Calculated properties

Formula, Symmetry, System, Method, Remark, Average electron effective mass [m_e], observed
La2S2HF, "P-6m2, no. 187", -, DFT-LDA, -, 0.45, -
C6H7BrO3, "P1, no. 1", -, r2SCAN+D3(BJ), -, 2.12, -
hexagonal WO3, "P6/mmm, no. 191", ε_biax = -1% in the (11-20) plane, GGA-PBEsol, -, 0.24, "unstrained WO3 (P21/c): electron mass 0.9 m_e (298 K, approximate value)"
Zr2PbBaO6, "Pmm2, no. 25", -, TPSS, -, 0.70, -
BaSiO3, "R-3m, no. 166", ε_biax = +0.75% in the (0001) plane, GGA-PBEsol, -, 0.41, -
AlNa2H5, "P4/mmm, no. 123", -, r²SCAN, -, 0.45, -
Zn2AlSbO6, "R3, no. 146", -, GGA-PBEsol, -, 0.25, -
vacancy-ordered double perovskite Rb2SeBr6, -, -, r²SCAN, -, 0.39, -
C10H6Tl2F4N4, "C2/m, no. 12", pressure: 4 GPa, r2SCAN+D3(BJ), -, 1.29, -
ZnCu2SiS4, "Pc, no. 7", -1% uniaxial strain parallel to [100], r²SCAN, -, 0.24, -
Y4N2STe2, "C2/m, no. 12", -, SG4, -, 0.56, -
Zn2Cd3Se3TeS, "Cm, no. 8", -, GGA-PBEsol, -, 0.07, -
ZrMgSe2, "P63/mmc, no. 194", -, SCAN, -, 0.59, -
MnSr2N2O8, "C2/m, no. 12", -, r²SCAN, -, 1.27, -
TaCsAs2O8, "C2/m, no. 12", ε_biax = +0.5% in the (010) plane, GGA-PBEsol, -, 0.97, -
SnZrBa2O6, "P4/mmm, no. 123", -, HISS, -, 0.40, -
Ag3NO3Se, "R3c, no. 161", -, vdW-DF3-opt1, -, 0.50, -
KO2I, "C2/c, no. 15", -, r²SCAN, -, 0.93, -
Al4In2As5Sb, "P3m1, no. 156", lattice fixed to that of In2Al4P5Sb, r²SCAN, -, 0.34, -
SrHOCl, P63mc, +0.75% biaxial strain in the (11-20) plane, r²SCAN, -, 0.42, -
Ba3Ti2O3S4, P63, -, HSE, doubtful, 1.94, -
SrGaTaO5, C2/c, -, r²SCAN, -, 0.73, -
BaSF, "C2/m, no. 12", -, WC, -, 1.58, -
ScB2N3, "P63/m, no. 176", -, r2SCAN+rVV10, -, 0.44, -
AlAg2NaF6, "Fm-3m, no. 225", -, r²SCAN, -, 0.49, -
ordered W0.5Mo0.5O3, -, ultrathin sheet, HSE, -, 0.54, -
BiInS, "C2/m, no. 12", -, r2SCAN+D3(BJ), -, 0.14, -
ordered Sn1.5Si1.5N4, "C2, no. 5", -, HSE, -, 0.29, -
TaAgLi2Se2S2, "Fmm2, no. 42", -, DFT-LDA, -, 0.49, -
Zn3Cd2Mg3S8, "Cm, no. 8", pressure: 12 GPa, DFT-LDA, -, 0.20, -
HgBr3, C2, -, vdW-DF2, doubtful: it relaxed to a cell whose proportions differ from the given one's by over 8%, 0.51, -
Al4GaBP6, "Cm, no. 8", "[010] axis strained by +3%, remaining dimensions unchanged", r²SCAN, -, 0.37, -